Simulation summary

When GaSiS in R-3m, No. 166 is calculated with r2SCAN+rVV10, the density-of-states mass of the electrons is 0.20 mₑ, the electron mass in the lightest direction is 0.20 mₑ, the electron mass in the heaviest direction is 0.24 mₑ, the electrons' distance to the next band at their edge is 1.10 eV, the density-of-states mass of the holes is 1.01 mₑ and the hole mass in the lightest direction is 0.21 mₑ. We ran r2SCAN on the radium bismuth niobium oxide Ra<sub>2</sub>BiNbO<sub>6</sub> in R-3, No. 148 and found that its density-of-states mass of the electrons is 2.57 mₑ, its electron mass in the lightest direction is 1.13 mₑ, its electron mass in the heaviest direction is 1.19 mₑ, its electrons' distance to the next band at their edge is 0.16 eV, its density-of-states mass of the holes is 0.91 mₑ and its hole mass in the lightest direction is 0.38 mₑ. When ThCoBi intermetallic in F-43m, No. 216 is calculated with r2SCAN+rVV10, the density-of-states mass of the electrons is 1.92 mₑ, the electron mass in the lightest direction is 0.49 mₑ, the electron mass in the heaviest direction is 0.49 mₑ, the electrons' distance to the next band at their edge is 1.53 eV, the density-of-states mass of the holes is 5.37 mₑ and the hole mass in the lightest direction is 1.29 mₑ. We ran r2SCAN+rVV10 on ReAlSi in Imm2 and found that its density-of-states mass of the electrons is 1.09 mₑ, its electron mass in the lightest direction is 0.40 mₑ, its electron mass in the heaviest direction is 0.75 mₑ, its electrons' distance to the next band at their edge is 1.80 eV, its density-of-states mass of the holes is 0.73 mₑ and its hole mass in the lightest direction is 0.19 mₑ. We ran r2SCAN on SnGe<sub>2</sub>O<sub>5</sub> in P-1, No. 2 and found that its density-of-states mass of the electrons is 0.95 mₑ, its electron mass in the lightest direction is 0.60 mₑ, its electron mass in the heaviest direction is 1.53 mₑ, its electrons' distance to the next band at their edge is 1.79 eV, its density-of-states mass of the holes is 3.79 mₑ and its hole mass in the lightest direction is 0.99 mₑ. We ran r2SCAN on TlAsS<sub>4</sub> in Pnc2, No. 30 and found that its density-of-states mass of the electrons is 0.81 mₑ, its electron mass in the lightest direction in r2SCAN is 0.26 mₑ, its electron mass in the heaviest direction is 0.41 mₑ, its electrons' distance to the next band at their edge is 0.53 eV, its density-of-states mass of the holes is 1.06 mₑ and its hole mass in the lightest direction is 0.26 mₑ. When CrSBr in Pmmn, No. 59 is calculated with r2SCAN+rVV10, the density-of-states mass of the electrons is 3.46 mₑ, the electron mass in the lightest direction is 0.23 mₑ, the electron mass in the heaviest direction is 33.31 mₑ, the electrons' distance to the next band at their edge is 0.00 eV, the density-of-states mass of the holes is 0.87 mₑ and the hole mass in the lightest direction is 0.50 mₑ. We ran r2SCAN+rVV10 on the rubidium manganese arsenide RbMnAs in P4/nmm, No. 129 and found that its density-of-states mass of the electrons is 0.28 mₑ, its electron mass in the lightest direction is 0.29 mₑ, its electron mass in the heaviest direction is 0.36 mₑ, its electrons' distance to the next band at their edge is 0.25 eV, its density-of-states mass of the holes is 2.78 mₑ and its hole mass in the lightest direction is 0.55 mₑ.